DFT results

Q: What does r2SCAN give for a complex of interstitial H and a Si-on-N antisite defect in β-Si3N4 (No. 176) (most stable configuration of each charge state) (remark: the pair may not be bound; its two charges lie on unlike sites or axes; not checked against measurements)?
A: The transition level above valence band (+2/0) is 1.09 eV, the pressure coefficient of the transition level's height above the valence band (+2/0) is -9 meV/GPa and the pressure coefficient of the transition level's depth below the conduction band (+2/0) is 23 meV/GPa.

Task: estimate the ωB97X-D3(BJ) result for gaseous ZnCl2(PMe3)⁺ (doublet, in loosely held pieces, cation of: dichloro(trimethylphosphine)zinc).
Answer: shortest Zn-Cl distance 2.066 Å and Zn-P distance 5.880 Å

Q: What does r2SCAN-D4//ωB97X-D3(BJ) give for the dissociative (e,2e) reaction of gas-phase SnHI3 leading to neutral SnHI2 and the I⁺ ion (remark: not checked against measurements)?
A: The thermochemical threshold energy at 0 K is 12.77 eV.

Q: What does harmonic transition-state theory on RPBE//rev-vdW-DF2 give for the reaction Al(C2H5)(Cp)* → Al(C2H5)* + (Cp)* on Al-terminated Al3Ti(110) (remark: the saddle has no imaginary mode on a rigid slab)?
A: The log10 of the forward rate constant in s⁻¹ (200 °C) is 10.7, the log10 of the forward rate constant in s⁻¹ (300 °C) is 11.0, the log10 of the forward rate constant in s⁻¹ (400 °C) is 11.2 and the log10 of the backward rate constant in s⁻¹ (300 °C, per site at unit coverages) is 7.4.

Q: What does HSE06 give for Si on Hf's site in monoclinic HfO2 (P21/c) (charge -1, spin 1/2, about C1 symmetry, nucleus: O with 3 Hf at 2.07 to 2.13 Å, 2.76 Å from the atom with the most spin)?
A: The net p spin on the atom (in its PAW sphere) is 0.021 electrons.

Q: What does r2SCAN give for Pca2₁ HfO2 with 6.25% Ti on the cation sites (Hf30Ti2O64 SQS (one configuration), (111) film strained biaxially by 0%, collective polarization reversal, anions crossing the cation planes, Pbcm-mediated) (remark: the same calculation in r2SCAN+rVV10 missed its lab check; real films switch at far lower fields)?
A: The intrinsic coercive field from the path's steepest slope (forward) is 17.4 MV/cm and the intrinsic coercive field from the path's steepest slope (backward) is 17.8 MV/cm.

Task: estimate the rev-vdW-DF2 result for H2(a) → 2 H(a) over Ir(111) predosed with F to 13.6 atoms/nm² (supercell area of 1.03 nm²) (remark: this method missed its lab check on clean surfaces' barriers).
Answer: activation barrier from the adsorbed reactant 0.28 eV, reverse activation barrier from the separately adsorbed products 0.34 eV and energy of the transition state relative to the gas-phase reactant -0.57 eV

Task: estimate the ωB97M-V//ωB97X-D3(BJ) result for cleavage of the YI(OH)–I bond in gas-phase YI2(OH) (remark: not checked against measurements).
Answer: bond dissociation energy at 0 K 3.89 eV